Calculated properties

* Mg3Pt2PdGa3 (P31m), neutral Ga-site vacancy (V_{Ga}), relative to the pure elements, supercell of 27 atoms: hybrid DFT (HSE06) (remark: doubtful: it includes the strain energy of another functional's geometry) defect formation energy 1.36 eV